- InGa₂AlO₆ [R3]: r2SCANh (remark: doubtful: it includes the strain energy of another functional's geometry) energy of mixing from In3AlO6 and Ga3AlO6 in the R3 structure 19.34 meV/atom